{"formula": "Ti3NbGa2N2", "sg": "P3m1", "xc": "r²SCAN", "ΔEf [eV atom⁻¹]": -1.20}
{"formula": "Mg2Pd3", "sg": "C2/m", "xc": "r²SCAN", "imaginary part of the interband dielectric function at 0.5 eV": 62, "imaginary part of the interband dielectric function at 0.75 eV": 28, "imaginary part of the interband dielectric function at 1 eV": 30, "imaginary part of the interband dielectric function at 1.25 eV": 29, "imaginary part of the interband dielectric function at 1.5 eV": 25, "imaginary part of the interband dielectric function at 2 eV": 17}
{"formula": "SrPt2GaSi", "sg": "P4/nmm", "xc": "r²SCAN", "remark": "metallic, and in good metals electrons carry most of the heat", "B/G": 3.94, "vl [km/s]": 3.97, "transverse elastic wave velocity vt [km/s]": 1.73, "mean sound speed [km/s]": 1.95, "TD [K]": 218, "minimum lattice thermal conductivity [W/mK]": 0.58}
{"formula": "Bi(HF)(BF4)2F", "sg": "P21/m", "xc": "r2SCAN+rVV10", "electron effective mass along [010] [m0]": 1.2, "electron effective mass along [101] [m0]": 7.8, "conduction-band effective mass at 15° from [10−1] [m0]": 40}